First-principles data

Within r2SCAN, CaAg2Ge2 (I4/mmm, tetragonal) (remark: without LO-TO splitting) is found to have an ω_max(Γ) of 258 cm⁻¹. Within PBEsol, La2NiZnC (P4/mmm) (remark: without LO-TO splitting) is found to have an ω_max(Γ) of 788 cm⁻¹. Within r2SCAN, CaRhSn (P4/nmm, tetragonal) (remark: without LO-TO splitting) is found to have an ω_max(Γ) of 206 cm⁻¹. InSb3STe5 (Pm, monoclinic) was studied in MACE-MPA-0+D3(BJ) (machine-learned potential) (remark: without LO-TO splitting), where its ω_max(Γ) equals 177 cm⁻¹.